Calculated properties

Q: What does DFT (LDA) give for YInN₂ (Pm)?
A: The calculated band-gap energy is 0.97 eV.